{"formula": "4H-SiC (space group P6₃mc) in which Bi replaces 2.08% of the C atoms (1.0×10²¹ cm⁻³)", "case": "ordered array of neutral impurities on hexagonal (h) sites, 4 nearest-neighbor Si, pure host's r2SCAN lattice, local symmetry 3m, spin-orbit coupling neglected", "xc": "HSE06 on r2SCAN geometries", "remark": "not checked against measurements; another form is close in energy, and other methods may prefer it; the valence band edge is ill-defined", "theoretical mean energy of the Bi p level in the gap (above the valence band edge) [eV]": 0.18, "theoretical bottom of the Bi p level in the gap (above the valence band edge) [eV]": 0.09, "theoretical top of the Bi p level in the gap (above the valence band edge) [eV]": 0.31, "occupancy f of the Bi-p gap level [%]": 100, "share on Bi of the Bi p level in the gap [%]": 29}
{"formula": "amorphous phase of In-Ga-Zn-O with 1:2:1 cation stoichiometry", "case": "O atom (bonded to 1 In and 2 Ga; 3.51 Å from the defect) at an O vacancy holding one H (charge +1; as H on metal; the missing O was bonded to 1 In, 1 Ga and 1 Zn; nearest metals Ga at 1.7 Å, Zn at 1.9 Å, In at 2.9 Å, Zn at 3.5 Å and Ga at 3.5 Å)", "xc": "HSE06 on r2SCAN geometries", "remark": "such values missed their lab check; a learned potential made the glass; includes a lasting rearrangement of the glass", "nuclear quadrupole coupling constant C_Q of ¹⁷O [MHz]": 5.96}
{"formula": "oxygen vacancy in amorphous In–Zn–O (In:Zn = 2:1)", "case": "168-atom model no. 1, EF = E_CBM, chemical potential from ½O2", "xc": "DD-PBE0", "remark": "a learned potential made the glass; not checked against measurements", "defect formation energy at the lowest-energy site, q = +2 [eV]": 1.91, "defect formation energy at the lowest-energy site, q = 0 [eV]": 2.08}
{"formula": "the reaction Mo(HCl)(NH2)Cl3* → Mo(NH2)Cl3* + HCl* on Mo/N-terminated β-Mo2N(001)", "xc": "harmonic transition-state theory on rev-vdW-DF2", "remark": "this method missed its lab check on barriers", "log10 k_fwd (s⁻¹) at 200 °C": 10.6, "log10 k_fwd (s⁻¹) at 300 °C": 11.0, "log10 k_fwd (s⁻¹) at 400 °C": 11.3, "log10 of the reverse reaction rate per site in s⁻¹ at unit coverages and 300 °C": 9.8}
{"formula": "Al–Cl bond cleavage in adsorbed AlCl on Mo(110), leaving Al* and Cl*", "xc": "optB88-vdW//rev-vdW-DF2", "remark": "the same calculation in rev-vdW-DF2 missed its lab check", "barrier height from the adsorbed reactant to the transition state [eV]": 0.29, "saddle-point energy with respect to the gaseous reactant [eV]": -2.37}
{"formula": "TaN", "sg": "P-62m, #189", "case": "H_i migration, w/o tunneling, ∥ [001] (fastest axis), P_H2 = 1 bar, hypothetical dilute solid solution with no compound formed", "xc": "r2SCAN + harmonic transition-state theory", "remark": "not checked against measurements", "log10 P (permeability in atoms/m/s, T = 100 °C)": -25.9, "log10 P (permeability in atoms/m/s, T = 400 °C)": -5.7, "log10 P (permeability in atoms/m/s, T = 800 °C)": 3.6}
{"formula": "gas-phase dissociative ionization e⁻ + GaCl(OEt) → GaCl⁺ + OEt + 2 e⁻", "xc": "PBE0-D3(BJ)//ωB97X-D3(BJ)", "remark": "not checked against measurements; a structure keeps a stray imaginary mode", "thermodynamic energy threshold E_thr at 0 K [eV]": 11.20}
{"formula": "Ta2N", "sg": "P-31m, #162", "case": "F_i migration, highest-energy TS for 3D migration, F coordination: 4 Ta + 3 N", "xc": "r²SCAN", "remark": "rough, from a coarse k-mesh", "defect relaxation volume [Å³]": 9.9}